- orthorhombic CSe<sub>2</sub> (carbon diselenide) (Cmce): HSE06+D3 energy relative to the P42/mnm phase -12.99 meV/atom
- CO2 (Pa-3): rVV10 energy relative to the P42/mnm phase -7.15 meV/atom